Computed values

Crystal; Symmetry; Case; Functional; Remark; Result
initially bare monoclinic ZrO2(-111), then modified (O replaced by 2 Br: 6.8 per nm²); -; recoil ejection of ZrBr3 from the surface, kick along the outward normal to the group ZrBr3 as a whole, which has 3 Zr-Br bonds to the surface and whose Zr lies 2.12 Å below the highest atom, 1.33 nm² cell at 0 K; DFT-r2SCAN; -; "average Zr-Br bond length to the surface before the kick 2.95 Å; average intra-group Zr-Br bond length before the kick 2.48 Å; Σq_Bader of the group before the kick 0.69 e; pre-kick Bader charge of the kicked Zr 2.17 e; average Bader charge on the bonded Br neighbours prior to recoil -0.65 e"
bare AlN(10-10); -; "surface Al atom (bonded to 3 N, and to C of the adsorbate; 0.1 Å above the adsorbate-free surface's top heavy atom) beside reacted AlMe2(OiPr) (split into C4H10AlO (on Al and N) and CH3 (on Al)), coverage 0.59 per nm²"; PBEsol ΔSCF on r²SCAN+rVV10 geometries; "its lab check passed, but had no case like this; its calibration, in a metal, may not carry over; other products may be lower"; Al 2p3/2 core-level binding energy (CLBE, from the surface's pre-adsorption vacuum level, aligned to one measured peak) 77.43 eV
germanium (100)-(2×1) whose dimers each hold one SH and one hydrogen, with all SH on the same side of the row; -; etch step (*Ge)2(*GeH)Ge(SH) + H2O(g) + H2O(g) → (*Ge)2(*GeH)Ge(OH) + H2O(g) + H2S(g) (H2O replacing SH, with a second H2O as the proton's relay), site Ge starting with bonds to S at 2.26 Å and to Ge at 2.45, 2.46, 2.50 Å, 1.28 nm² cell; HSE06-D3(BJ)//r²SCAN+rVV10; r2SCAN+rVV10 missed its lab check on barriers; "activation barrier relative to the adsorbed state 1.36 eV; transition-state energy relative to the separated reactants 0.39 eV; reverse activation energy from the adsorbed products 0.11 eV; overall barrier including desorption (largest rise from any state to a later one) 1.59 eV"
boron adatom on gold (111); -; -; r²SCAN+rVV10; not checked against measurements; E_ads (vs. isolated atom, negative = bound) -4.665 eV
α-alumina; -; defect pair of a La-for-Al substitution and a Cl-for-O substitution, charge 0, spin 1/2, about C1 symmetry, nucleus: O with 4 Al at 1.86 to 2.09 Å and 1 La at 2.81 Å, 2.81 Å from the atom with the most spin; DFT-HSE06; this charge is never the stable one; "oxygen-17 hyperfine interaction tensor eigenvalue closest to zero -63.2 MHz; ¹⁷O principal hyperfine coupling constant (middle by magnitude) -63.5 MHz; principal component of A(¹⁷O) with the largest absolute value -74.3 MHz; core correction A1c to the ¹⁷O Fermi-contact hyperfine coupling 1.47 MHz"
the reaction CH3I* → CH3* + I* on Si/Ti-terminated C54-TiSi2(131) (axes a < b < c); -; -; RPBE//rev-vdW-DF2; not checked against measurements; energy of reaction with all species adsorbed separately -1.37 eV
transition state for the gas-phase protolysis reaction BBrF₂ + HF → BF₃ + HBr; -; on the singlet surface; ωB97X-D3(BJ); -; "length of the forming H–Br bond 1.72 Å; Mayer bond order between the bond-forming H and Br atoms 0.48"
tetragonal HfO₂ in P42/nmc with La at 3.12% and Y at 3.12% of the cation sites and O vacancies at 1.56% of the O sites for charge neutrality; -; fully relaxed, single Hf₃₀LaYO₆₃ SQS; HSE06 on r²SCAN+rVV10 geometries; "not checked against measurements; the tetragonal cell is distorted, and is tetragonal only on average"; "highest occupied level relative to that of the polar Pca2_1 phase, aligned at the anions -0.05 eV; CBO with respect to the polar Pca21 phase, aligned at the anions 0.83 eV"
rutile tin dioxide; P4₂/mnm, no. 136; Rh-for-Sn substitution, charge 0, spin 1/2, about D2h symmetry, nucleus: Rh with 6 O at 1.97 to 2.01 Å, part of the defect and with the most spin; DD-PBE0 on HSE06 geometries; -; spin-up minus spin-down electron count in the atom's Voronoi cell 0.718 electrons
amorphous In-Ga-Zn oxide (In:Ga:Zn = 2:1:2); -; "Ga atom (bonded to 4 O; 3.75 Å from the defect) at an O vacancy holding one H (charge -1; as H on metal; the missing O was bonded to 1 In, 1 Ga and 1 Zn; nearest metals Ga at 1.5 Å, Zn at 1.9 Å, In at 2.0 Å, Zn at 3.4 Å and Zn at 3.7 Å)"; DFT-r2SCAN; "such values missed their lab check; a learned potential made the glass; it may ionize in a larger cell; metals trap two of the electrons, and in HSE06 such forms are almost never as stable as charge +1"; "C_Q(⁷¹Ga) -20.1 MHz; quadrupolar asymmetry 0.05"
a-In-Ga-O (cation ratio In:Ga = 1:1); -; "In atom (neighbours O at 2.09, 2.14, 2.19, 2.26, 2.34 and 2.52 Å; nearest metal In at 3.13 Å; 2.22 Å from the defect) at an O vacancy (charge +2; the missing O was bonded to 4 In; nearest metals In at 2.1 Å, In at 2.2 Å, In at 2.2 Å, In at 2.2 Å and Ga at 3.4 Å)"; HSE06 ΔSCF on r²SCAN geometries; "not checked against measurements; a learned potential made the glass; without the cell's charged background, about 0.2 eV higher per unit of positive charge"; In 3d XPS binding energy shift vs. the mean over In atoms in the defect-free film 0.43 eV
tungsten mononitride; Pm3̄m, no. 221; Pt-for-W substitution, rich limits from the elemental reference phases or the onset of spontaneous vacancy formation, neglecting secondary compound phases; RPBE on r²SCAN geometries; not checked against measurements; "solution energy of Pt under W-rich conditions, relative to bulk Pt 3.14 eV; solution energy of Pt under N-rich conditions, relative to bulk Pt 2.67 eV"
the reaction Ni(tmeda)Cl2(g) + HCOOH(g) → Ni(s) + tmeda(g) + CO2(g) + 2 HCl(g); -; tmeda: tetramethylethylenediamine; optB88-vdW//rev-vdW-DF2; this method missed its lab check, putting depositions too far uphill; "ΔE_elec of reaction 0.80 eV; thermodynamic driving force as ΔG of reaction at 200 °C, each gas at 1 bar -0.91 eV; thermodynamic driving force as ΔG of reaction at 300 °C, each gas at 1 bar -1.20 eV; thermodynamic driving force as ΔG of reaction at 400 °C, each gas at 1 bar -1.50 eV"
gas-phase oxidative addition WCp2 + H2S → WHCp2(SH); -; -; ωB97M-V//ωB97X-D3(BJ); -; "Eckart transmission coefficient κ at 100 °C (highest TS, triplet pathway) 1.3; Eckart transmission coefficient κ at 200 °C (highest TS, triplet pathway) 1.2; Eckart transmission coefficient κ at 300 °C (highest TS, triplet pathway) 1.1; Eckart transmission coefficient κ at 400 °C (highest TS, triplet pathway) 1.1"
monoclinic HfO2; P21/c; Sr on Hf's site next to Ti on Hf's site, charge -1, spin 1/2, about C1 symmetry; PBEsol on HSE06 geometries; this charge is never the stable one; "total spin-up minus spin-down population of the Hf atoms -0.01 electrons; total spin-up minus spin-down population of the O atoms 1.01 electrons; total spin-up minus spin-down population of the Sr atoms 0.01 electrons; total spin-up minus spin-down population of the Ti atoms -0.01 electrons"
ceria (CeO₂); Fm3̄m, no. 225; B-for-Ce substitution; DD-RSH-CAM; "r2SCAN misplaces the host's 4f levels; this method missed its lab check"; "(+3/+1) level relative to the valence band maximum 1.95 eV; (+3/+1) level's depth below the conduction band minimum 3.18 eV; (+1/-1) level relative to the valence band maximum 2.01 eV; (+1/-1) level's depth below the conduction band minimum 3.13 eV"
fluorinated bixbyite In₂O₃(111) slab with 3.4 bridge-site F atoms per nm² of surface; -; "F atom (in F5Mo; bonded to Mo; one of 3 alike) of reacted MoF6 (split into F5MoO (with O from the slab, on In) and F (on In)), adsorption density 0.56 nm⁻²"; PBEsol ΔSCF on r²SCAN+rVV10 geometries; "not checked against measurements; other products may be lower; less sure, as electrons probably drifted into a level that the hole pulls down"; F 1s XPS chemical shift referenced to the F atom bonded to Mo in the free MoF₆ molecule -1.96 eV
a-In-Zn-O (cation ratio In:Zn = 1:2); -; "In atom (bonded to 6 O; 3.97 Å from the defect) at an O vacancy holding one H (charge +1; as H on metal; the missing O was bonded to 1 In and 3 Zn; nearest metals Zn at 1.9 Å, Zn at 2.0 Å, In at 2.3 Å, Zn at 2.6 Å and Zn at 3.4 Å)"; DFT-r2SCAN; "not checked against measurements; a learned potential made the glass; without the cell's charged background, about 0.2 eV higher per unit of positive charge; with the core hole its sign may differ"; "In 1s XPS binding energy shift (initial-state approximation) referenced to the mean of all In sites in the defect-free film -0.05 eV; change in the atom's initial-state In 1s binding energy on introducing the defect 0.05 eV"
zinc-blende gallium arsenide; -; defect pair of an As monovacancy and a Si-for-Ga substitution, charge +1, spin 1/2, about Cs symmetry, nucleus: Ga with 3 As at 2.49 to 2.59 Å, 3.73 Å from the atom with the most spin, mean of 2 alike; DFT-HSE06; "this charge is never the stable one; the isotropic part lacks core polarization"; "principal value of A(⁶⁹Ga) closest to zero 254 MHz; ⁶⁹Ga principal hyperfine coupling constant (second largest in magnitude) 260 MHz; principal value of A(⁶⁹Ga) with the greatest magnitude 285 MHz"
EtOH adsorbed on bare 4H-SiC(11-20); -; coverage 0.93 per nm², reacted: split into C2H5O (on Si) and H (on C), 1 O-H bond opened; ωB97M-V//r²SCAN+rVV10; "the same calculation in r2SCAN+rVV10 missed its lab check; other products may be lower"; reactive chemisorption energy, gas-phase reference (negative = exothermic) -3.56 eV
Pt(111) clean surface; -; "reaction WF5* → WF4* + F* (further dissociation; following WF6 → WF5* + F*; the grafted W is bonded to one Pt of the surface), surface cell area 1.07 nm²"; rev-vdW-DF2//r²SCAN+rVV10; "not checked against measurements; its electronic state is in doubt"; "energy barrier 0.90 eV; reverse activation energy 0.09 eV"
amorphous phase of GeO₂; -; reaction Ge-O + HBr → Ge-Br + H-O of one molecule with one Ge-O bond, attack on the Ge of an GeO4 unit at one 1.74 Å bond chosen for a low saddle point, leaving O shared by 2 Ge with a bridging angle of 131°; PBE0-D3(BJ) on r²SCAN+rVV10 geometries; "barely checked against measurements; a learned potential made the glass; probably about 0.2 eV too low, to judge by coupled cluster on molecules; the attacked bond doesn't fully break; a higher saddle may lie on the way"; "E(TS) − E(free molecule) − E(empty glass) 0.05 eV; ETS − E(lowest state of the molecule beside the bond) 0.21 eV"
bare W(110); -; ordered monolayer of the thiol C18H38S (R-SH → RS* + ½ H2, R = octadecyl), 4.04 molecules per nm², 2 per cell; optB88-vdW on rev-vdW-DF2 geometries; "this kind of calculation missed its lab check; such changes were mostly too negative; noisy by about 0.05 eV"; work function shift relative to the uncoated surface -2.13 eV
4H-SiC (P63mc) doped with 7.6×10²⁰ cm⁻³ Bi (1.56% of the C sublattice); -; ordered neutral h-site dopants, 4 Si neighbors, undoped-host lattice (r2SCAN), site sym. 3m, w/o SOC; TASK on r²SCAN geometries; "the same calculation in HSE06 missed its lab check; another form is close in energy, and other methods may prefer it"; "rigid-band electron optical effective mass of the undoped host at equal carrier density 0.407 m_e; unscreened plasma frequency ħω_p (rigid-band model of the undoped host, same electron density) 1.60 eV"